[optB88-vdW//rev-vdW-DF2] HCOOH* → HCOO* + H* on Ru(0001) precovered with 5.9 O/nm², 1.02 nm² cell (remark: the same calculation in rev-vdW-DF2 missed its lab check on clean surfaces' barriers; any barrier to entering the layer is left out): TS energy vs. gas-phase reactant = -0.47 eV